Simulation summary

one-shot HSE06 on r²SCAN+rVV10 orbitals and geometries gives a (001)-cut slab of alpha-PbO2-type TiO2 (Pbcn) with 4 cationic layers and vacuum on both sides (indexed with a = 4.5 Å, b = 5.5 Å, c = 4.9 Å, no adsorbates) (remark: not checked against measurements; one-shot gaps come out too wide in this compound; the k-mesh can miss a band edge) an E_vac − E_CBM(bulk) averaged over both faces of 3.54 eV.
one-shot HSE06 on r²SCAN+rVV10 orbitals and geometries predicts that a polar o-phase (Pca21) Hf0.5Zr0.5O2 (100) film with 6 layers of metal ions and vacuum on both sides (spontaneous polarization along c, Hf/Zr/Hf/Zr plane sequence, top and bottom surfaces each with 2 H2O added per 26 Å²) (remark: not checked against measurements; sensitive to the arrangement of H; the k-mesh can miss a band edge) has an EA (bulk band edge, positive polar face) of 1.13 eV and an electron affinity E_vac − EC (bulk EC, surface with negative bound polarization charge) of 1.04 eV.
one-shot HSE06 on r²SCAN+rVV10 orbitals and geometries predicts that a free-standing (100) slab of antipolar orthorhombic (Pbca) HfO2 with 6 cation layers (indices based on a 10.0 × 5.2 × 5.0 Å unit cell, 2×1 in-plane supercell, no adsorbates) (remark: not checked against measurements; the k-mesh can miss a band edge) has an E_vac − E_CBM(bulk) averaged over both faces of 3.26 eV.
r²SCAN+rVV10 predicts that an unsupported 5-cation-layer ZrO2 (111) slab cleaved from the monoclinic P21/c phase (4 O adsorbed as peroxide per 49 Å² cell on each surface) (remark: not checked against measurements; the k-mesh can miss a band edge) has an E_vac − E_CBM(bulk) averaged over both faces of 4.26 eV.
HSE06 on r²SCAN+rVV10 geometries predicts that a free-standing (110) film of 12 cation layers cut from zinc blende (F-43m) AlN (indexed on a 4.4 × 4.4 × 4.4 Å cell, bare) (remark: not checked against measurements; the k-mesh can miss a band edge) has an E_vac − E_CBM(bulk) averaged over both faces of 2.34 eV.